Calculated properties

Q: What does transition-state theory on HSE06-D3(BJ)//r²SCAN+rVV10 give for the reaction N-H* + Hf(NMe2)4 → N-Hf(NMe2)3* + HNMe2 (Hf(NMe2)4 = tetrakis(dimethylamido)hafnium) at a full inhibitor layer of bis(dimethylamino)dimethylsilane (bound by SiMe2(NMe2)2 + H* → SiC4H12N* + C2H7N; 2.0 per nm²), less one molecule per cell, on β-Si3N4(0001) surface terminated with 6.0 OH nm⁻² and 6.0 NH nm⁻² (cell footprint 1.50 nm², gas pressure set to 10 Pa) (remark: not checked against measurements; an unconfirmed saddle; other bonds change too; the slab has a lower form; with estimated vibrations)?
A: The log10 of the rate constant of the reaction from the adsorbed state in s⁻¹ (250 °C) is -6.3.

Q: What does r²SCAN-D4/SMD//B3LYP-D4 give for the cleavage by aqueous HF2⁻ of the Si–N bond in the hydrogen-rich nitride or polysilazane cluster model SiH2(NH2)-NHSiH3 (associative pathway, 3 additional explicit waters, etchant concentration 1 mol/L) (remark: this method missed its lab check; the change with temperature is unreliable; probably overstates the barrier, as another protonated group would leave first; ωB97M-V's Si-N barriers are far below those from measured etch rates)?
A: The log10 of the Eyring rate per bond in s⁻¹ (80 °C, 1 mol/L of etchant) is 6.3.

Q: What does HSE06 give for amorphous InGaZnO4 with an O vacancy, quenched at a rate of 3 K/ps (structure 5, 168 atoms per cell, E_F = E_C, μ = ½E(O2)) (remark: a learned potential made the glass; not checked against measurements)?
A: The formation energy at the most stable site (charge +2) is 2.16 eV and the formation energy at the most stable site (charge 0) is 2.59 eV.

Task: estimate the transition-state theory with Eckart tunneling on PW6B95-D3(BJ)//ωB97X-D3(BJ) result for the metathesis reaction BBr3 + Si2H6 → BHBr2 + SiH3SiH2Br in the gas phase (remark: not checked against measurements).
Answer: log10 of the rate constant in cm³ molecule⁻¹ s⁻¹ (100 °C, high-pressure limit) -24.1, log10 of the rate constant in cm³ molecule⁻¹ s⁻¹ (200 °C, high-pressure limit) -22.0, log10 of the rate constant in cm³ molecule⁻¹ s⁻¹ (300 °C, high-pressure limit) -20.6 and log10 of the rate constant in cm³ molecule⁻¹ s⁻¹ (400 °C, high-pressure limit) -19.6

Q: What does r²SCAN + Landauer transport give for the C54 TiSi2(001) / about 10 Å of melt-quenched TiN / C54 TiSi2(001) junction (the lowest in energy of 3 small samples, listed from the bottom up, close-packed rows parallel, with a the shortest axis and c the longest) (remark: this method missed its lab check on sharp joins of pure metals; a learned potential made the glass)?
A: The specific resistance is 5.85 fΩ m², the mean electron reflection probability is 75.9 % and the Landauer conductance per area is 0.1298 ×10¹⁵ S/m².

Q: What does HSE06 give for the C_O–N_O complex in beta-gallia [No. 12] (charge 0, spin 1/2, on the O site with 3 Ga at a mean 1.87 Å and the O site with 3 Ga at a mean 1.87 Å, about Cs symmetry, nucleus: Ga with 3 O at 1.83 to 1.84 Å and 1 N at 1.97 Å, 2.75 Å from the atom with the most spin, mean of 2 alike) (remark: this charge is never the stable one; the isotropic part lacks core polarization)?
A: The isotropic ⁶⁹Ga hyperfine coupling a is 174 MHz and the axial ⁶⁹Ga hyperfine coupling b (A∥ = a + 2b) is 12.0 MHz.

Task: estimate the LAK on r²SCAN geometries result for an O atom (bonded to 1 Ga and 2 Zn; 3.45 Å from the defect) at an O vacancy holding one H (charge +1; as H on metal; the missing O was bonded to 2 Ga and 2 Zn; nearest metals Ga at 1.8 Å, Zn at 2.0 Å, Ga at 2.5 Å, Zn at 2.7 Å and Zn at 2.9 Å) in a-GaZnO (Ga:Zn = 1:1) (remark: such values missed their lab check; a learned potential made the glass).
Answer: quadrupole coupling C_Q of ¹⁷O 4.49 MHz

Task: estimate the r²SCAN result for a (110) slab of tantalum(IV) carbide [No. 225] (15.8 Å thick slab, relaxed (1×1) surface cell, cleaved between planes 1.58 Å apart, both surfaces terminated by Ta and C, C atom 1.56 Å below the topmost atom) (remark: may depend on the slab's thickness; r2SCAN probably overstates the clean faces' magnetism).
Answer: outward displacement from the bulk site 0.03 Å, lateral displacement from the bulk site 0.00 Å, Bader charge -1.94 e and shortest C-Ta distance 2.09 Å